{"compound": "orthorhombic AlGa2As3", "space_group": "C222", "method": "r2SCAN", "harmonic average of the effective mass of holes over crystal directions [mₑ]": 0.172}
{"compound": "tetragonal NbRb2SeCl5", "space_group": "I4mm", "method": "optB88-vdW", "harmonic average of the effective mass of holes over crystal directions [mₑ]": 1.302, "GH [GPa]": 9.69, "polycrystalline Young's modulus (Hill) [GPa]": 24.91, "elastic constant C11 [GPa]": 34.29, "elastic constant C12 [GPa]": 8.31}
{"compound": "rhombohedral Li2KAs", "space_group": "R-3m", "method": "r2SCAN", "harmonic average of the effective mass of holes over crystal directions [mₑ]": 0.405}
{"compound": "orthorhombic Na2GeBr4", "space_group": "Cmmm", "method": "r2SCAN", "remark": "doubtful", "harmonic average of the effective mass of holes over crystal directions [mₑ]": 1.539}
{"compound": "rhombohedral CdBe3SeTe3", "space_group": "R3m", "method": "r2SCAN+rVV10", "harmonic average of the effective mass of holes over crystal directions [mₑ]": 0.380}
{"compound": "monoclinic Zn2Be2SeS3", "space_group": "C2", "method": "PBEsol", "harmonic average of the effective mass of holes over crystal directions [mₑ]": 0.413, "GH [GPa]": 45.66, "polycrystalline Young's modulus (Hill) [GPa]": 115.8, "Poisson's ratio (Hill)": 0.268, "isotropic aggregate VP [km/s]": 6.066}
{"compound": "monoclinic Ga2Te2S3", "space_group": "C2/m", "method": "rVV10", "harmonic average of the effective mass of holes over crystal directions [mₑ]": 0.214, "GH [GPa]": 11.95, "polycrystalline Young's modulus (Hill) [GPa]": 30.78, "largest normal-mode wavenumber at the simulation cell's Brillouin-zone center [cm^-1]": 305.3, "Poisson's ratio (Hill)": 0.289}
{"compound": "tetragonal Zn4MgTe5", "space_group": "I-4m2", "method": "r2SCAN+D4", "harmonic average of the effective mass of holes over crystal directions [mₑ]": 0.279}
{"compound": "monoclinic NbOIBr2", "space_group": "C2", "method": "optB88-vdW", "harmonic average of the effective mass of holes over crystal directions [mₑ]": 1.911}
{"compound": "Sn2PAs", "space_group": "R3m", "method": "TM", "harmonic average of the effective mass of holes over crystal directions [mₑ]": 0.436}
{"compound": "monoclinic arsenic sulfoiodide (AsSI)", "space_group": "C2/m", "method": "LDA", "harmonic average of the effective mass of holes over crystal directions [mₑ]": 0.429}
{"compound": "cubic PdFr2H6", "space_group": "Fm-3m", "method": "r2SCAN", "harmonic average of the effective mass of holes over crystal directions [mₑ]": 1.776}